In3AlAs2Sb2 (Fmm2) was studied in r2SCAN meta-GGA (remark: without LO-TO splitting), where its maximum zone-center phonon frequency (no LO-TO splitting) equals 319 1/cm.

BeCd3Se2Te2 (#25) (keeping the BeMg3Se2Te2 lattice) was studied in SevenNet-l3i5 (machine-learned potential) (remark: without LO-TO splitting), where its maximum zone-center phonon frequency (no LO-TO splitting) equals 426 1/cm.

Ba2Ag (#140) (keeping the Ca2Ag lattice) was studied in GGA-PBEsol (remark: without LO-TO splitting), where its maximum zone-center phonon frequency (no LO-TO splitting) equals 134 1/cm.

LiBiTi2O6 (P4mm) was studied in SevenNet-0 (machine-learned potential) (remark: without LO-TO splitting), where its maximum zone-center phonon frequency (no LO-TO splitting) equals 790 1/cm.

Within GGA-PBEsol, ScZn2SbSO5 (P1) (remark: without LO-TO splitting) is found to have a maximum zone-center phonon frequency (no LO-TO splitting) of 645 1/cm.

Within GGA-PBEsol, cobalt monoboride (#63) (+2.25% shear deformation between [010] and [100]) (remark: without LO-TO splitting) is found to have a maximum zone-center phonon frequency (no LO-TO splitting) of 697 1/cm.

SnAgGe (F-43m) (on the lattice of SnPtGe) was studied in PET-OMAD-S (machine-learned potential) (remark: without LO-TO splitting), where its maximum zone-center phonon frequency (no LO-TO splitting) equals 160 1/cm.

Within PET-OMat-S (machine-learned potential), Ca10CuAg (#139) ((110) plane strained biaxially by -1.2%) (remark: without LO-TO splitting) is found to have a maximum zone-center phonon frequency (no LO-TO splitting) of 180 1/cm.

Within PET-OMat-S (machine-learned potential), WC-type TaC (P-6m2) (remark: without LO-TO splitting) is found to have a maximum zone-center phonon frequency (no LO-TO splitting) of 492 1/cm.

HfRhCuAl (F-43m) was studied in GGA-PBEsol (remark: without LO-TO splitting), where its maximum zone-center phonon frequency (no LO-TO splitting) equals 260 1/cm.

vanadium aluminium carbide MAX phase (+1.5% [1-100] uniaxial strain) was studied in GGA-PBEsol (remark: without LO-TO splitting), where its maximum zone-center phonon frequency (no LO-TO splitting) equals 724 1/cm.

La3AuS6 (#2) ((001) plane strained biaxially by -2.4%) was studied in GGA-PBEsol (remark: without LO-TO splitting), where its maximum zone-center phonon frequency (no LO-TO splitting) equals 353 1/cm.

Within rigid-ion Morse (force field), alpha-strontium metasilicate (remark: without LO-TO splitting) is found to have a maximum zone-center phonon frequency (no LO-TO splitting) of 1013 1/cm.

Within CHGNet 0.3.0 (machine-learned potential), Ni2Al (I4/mcm) (at 8 GPa) (remark: without LO-TO splitting) is found to have a maximum zone-center phonon frequency (no LO-TO splitting) of 606 1/cm.

Within HSEsol, AuCuCoSn (#156) (remark: without LO-TO splitting) is found to have a maximum zone-center phonon frequency (no LO-TO splitting) of 276 1/cm.

Zr2SnPtTe8 (#156) was studied in r²SCAN+D3(BJ) (remark: without LO-TO splitting), where its maximum zone-center phonon frequency (no LO-TO splitting) equals 221 1/cm.

Within MACE-MPA-0 (machine-learned potential), Ti6CSb (R-3) (remark: without LO-TO splitting) is found to have a maximum zone-center phonon frequency (no LO-TO splitting) of 548 1/cm.

Within GGA-PBEsol, Mg4Cd2Te3S3 (P1) (remark: without LO-TO splitting) is found to have a maximum zone-center phonon frequency (no LO-TO splitting) of 344 1/cm.

Within HSE06 hybrid DFT, BaRh2Sn (#166) (+0.75% [0001] uniaxial strain) (remark: without LO-TO splitting) is found to have a maximum zone-center phonon frequency (no LO-TO splitting) of 207 1/cm.

Within r2SCAN meta-GGA, WTaTiC3 (#174) (remark: without LO-TO splitting) is found to have a maximum zone-center phonon frequency (no LO-TO splitting) of 677 1/cm.

Within DFT-LDA, ordered Mg0.25Zn0.75Se (#215) (remark: without LO-TO splitting) is found to have a maximum zone-center phonon frequency (no LO-TO splitting) of 307 1/cm.

Within r2SCAN meta-GGA, SrClBr (R-3m) (+0.5% biaxial strain in the (11-20) plane) (remark: without LO-TO splitting) is found to have a maximum zone-center phonon frequency (no LO-TO splitting) of 175 1/cm.

Within PET-OMat-S (machine-learned potential), Ti5C2N3 (#187) (remark: without LO-TO splitting) is found to have a maximum zone-center phonon frequency (no LO-TO splitting) of 665 1/cm.

Within GGA-PBEsol, GaAl2As2Sb (#44) ((010) plane strained biaxially by +2.4%) (remark: without LO-TO splitting) is found to have a maximum zone-center phonon frequency (no LO-TO splitting) of 335 1/cm.

Within HSE06 hybrid DFT, TiCuIn (#186) (keeping the HfCuIn lattice) (remark: without LO-TO splitting) is found to have a maximum zone-center phonon frequency (no LO-TO splitting) of 205 1/cm.

Within HSE06 hybrid DFT, FeRhCoSi (#216) (+1% [001] uniaxial strain) (remark: without LO-TO splitting) is found to have a maximum zone-center phonon frequency (no LO-TO splitting) of 287 1/cm.

Within rVV10, Y2CBr2 (R-3m) (+1.2% shear strain between [11-20] and [0001]) (remark: without LO-TO splitting) is found to have a maximum zone-center phonon frequency (no LO-TO splitting) of 488 1/cm.

Within PET-MAD-S 1.6 (machine-learned potential), RbGaPH (#156) (remark: without LO-TO splitting) is found to have a maximum zone-center phonon frequency (no LO-TO splitting) of 1632 1/cm.

Within MACE-MPA-0 (machine-learned potential), MnCdSe2 (#166) (remark: doubtful: it relaxed to a cell whose proportions differ from the given one's by over 8%; without LO-TO splitting) is found to have a maximum zone-center phonon frequency (no LO-TO splitting) of 270 1/cm.

antiperovskite Mn3HgN (Pm-3m) was studied in HSE06 hybrid DFT (remark: not the ground state; without LO-TO splitting), where its maximum zone-center phonon frequency (no LO-TO splitting) equals 497 1/cm.

Mg2Co3In (#65) was studied in GGA-PBEsol (remark: without LO-TO splitting), where its maximum zone-center phonon frequency (no LO-TO splitting) equals 334 1/cm.

Within EAM (force field), L12-ordered Fe3Pt (remark: without LO-TO splitting) is found to have a maximum zone-center phonon frequency (no LO-TO splitting) of 262 1/cm.